Calculated properties

Compound; Space group; Functional; Remark; Energy difference ΔE with respect to the Fddd phase [meV atom⁻¹]
rutile O2Sn; P42/mnm, tetragonal; TPSS; doubtful: it includes the strain energy of another functional's geometry; -455.7
Si2Ti; Fm-3m, cubic; rSCAN; doubtful: it includes the strain energy of another functional's geometry; 698.5
SiO2; I41/amd; DFT (PBE); -; 224.5
TiGe2; I4/mmm; SCAN; doubtful: it includes the strain energy of another functional's geometry; 159.7